Calculated properties

Within ωB97M-V//ωB97X-D3(BJ), gaseous Ir(OMe) (name: methoxoiridium) (remark: not a one-electron transition, so may not be a spectrum's first strong band) is found to have a Ir 5d share of the orbital emptied by vertical ionization of 100 % and a root-mean-square radius of the orbital emptied by vertical ionization of 1.0 Å.
gaseous IrCl3Br (name: bromotrichloroiridium) was studied in ωB97M-V//ωB97X-D3(BJ) (remark: a ground state's spin is unsure), where its Ir 5d share of the orbital emptied by vertical ionization equals 46 %, its Cl 3p share of the orbital emptied by vertical ionization equals 28 %, its Br 4p share of the orbital emptied by vertical ionization equals 20 %, its Ir 6s share of the orbital emptied by vertical ionization equals 6 % and its root-mean-square radius of the orbital emptied by vertical ionization equals 1.9 Å.